DFT results

NiAl₅ (P3̄m1), (112̄0) face, slab thickness = 8.4 Å by r²SCAN -> workfunction 4.04 eV
CuIn₂Sb₂ (P2₁/c), (001) face, slab thickness = 5.6 Å by HSE -> workfunction 3.96 eV
WRh8 (I4/mmm), (110) surface, 11.4 Å film by r2SCAN+D3(BJ) -> workfunction 4.80 eV
BaPtNiAl₅ (Imm2), (100) face, slab thickness = 4.1 Å by GGA-PBEsol -> workfunction 3.29 eV
MoRuGe (P6̄m2), (112̄0) face, slab thickness = 10.5 Å by HSEsol+SOC -> workfunction 4.68 eV
Fe₃Ga₂ (R3̄m), (112̄0) face, slab thickness = 4.0 Å by GGA-PBEsol -> workfunction 4.54 eV
SrRuIrSi2 (I-4m2), (100) surface, 6.2 Å film by GGA-PBEsol -> workfunction 3.99 eV
Zr3TiVN5 (Imm2), (010) surface, 8.9 Å film by GGA-PBEsol (remark: not the ground state; doubtful) -> workfunction 2.63 eV
Ti₂GaGe₃, (010)-oriented slab, ~11 Å thick, indexed on the ordered crystal's axes by SCAN+rVV10 -> workfunction 4.65 eV
Ti₈Zn (I4/mmm), (001) face, slab thickness = 3.9 Å by GGA-PBEsol -> workfunction 3.80 eV
Cr2TaNbC4 (R-3m), (11-20) surface, 7.7 Å film by GGA-PBEsol -> workfunction 4.43 eV
LuPb2 (I4/mmm), (100) surface, 11.5 Å film by HISS -> workfunction 3.57 eV
MgNb₂Rh₃ (P4/mmm), (101) face, slab thickness = 11.2 Å by vdW-DF3-opt2 -> workfunction 4.37 eV
Ca₂RhAl₃ (P6₃/mmc), (101̄0) face, slab thickness = 14.4 Å by GGA-PBEsol -> workfunction 2.98 eV
Mn₄Fe₂PtNi₃ (P4mm), (110) face, slab thickness = 4.0 Å by GGA-PBEsol -> workfunction 4.35 eV
CaSc₄Pd₅ (P4/mmm), (110) face, slab thickness = 9.4 Å by vdW-DF3-opt2 -> workfunction 3.65 eV
MoNiAs (P6̄2m), (101̄0) face, slab thickness = 10.3 Å by HSE -> workfunction 4.20 eV
AuCu₈, (101)-oriented slab, approx. thickness: 10 Å, orientation: {311} (parent cubic basis) by HSE -> workfunction 4.27 eV
TaNiGa (P6̄2m), (101̄0) face, slab thickness = 21.7 Å by r2SCAN+rVV10 -> workfunction 4.36 eV
SrNiGe3 (I4mm), (100) surface, 4.3 Å film by rev-vdW-DF2 -> workfunction 4.00 eV
BaSi2, (010) film, about 8 Å thick, with Ca for the outermost Ba by HSE -> workfunction 3.64 eV
TaCo (Cmcm), (010) face, slab thickness = 4.1 Å by GGA-PBEsol -> workfunction 3.90 eV
ZrNi₂Ga, (110)-oriented slab, approximately 8 Å thick, with In on the outermost Ga sites by HSE -> workfunction 3.87 eV
HfRuPdGa (I4̄m2), (100) face, slab thickness = 4.2 Å by optB88-vdW -> workfunction 4.23 eV
Ta₅W₄Pd (P4/mmm), (101) face, slab thickness = 12.7 Å by GGA-PBEsol -> workfunction 4.06 eV
VPt₇ (I4/mmm), (100) face, slab thickness = 5.8 Å by GGA-PBEsol -> workfunction 5.52 eV
Pt₅Cu₄ (I4/mmm), (100) face, slab thickness = 4.0 Å by GGA-PBEsol -> workfunction 5.04 eV
BaFeRhP₂ (I4̄m2), (100) face, slab thickness = 7.7 Å by HSE -> workfunction 3.77 eV
TiNb₂Ge₂ (P4/mbm), (100) face, slab thickness = 13.5 Å by GGA-PBEsol -> workfunction 4.14 eV
CoGa₂Al₆ (Immm), (001) face, slab thickness = 6.2 Å by DFT-LDA -> workfunction 4.50 eV
PtAu₄Ag₄ (I4/mmm), (001) face, slab thickness = 6.2 Å by HSEsol -> workfunction 4.83 eV
ruthenium monosulfide (RuS) (P4/nmm), isolated sheet, 4L by optB88-vdW -> workfunction 4.97 eV